Calculated properties

[HSE06 at r²SCAN's lattice] Si-I, H–Pt complex (H(i)–Pt(Si)), charge state 0, Cs symmetry: H-Pt bond distance at the defect in the 64-site cell with one k-point = 1.614 Å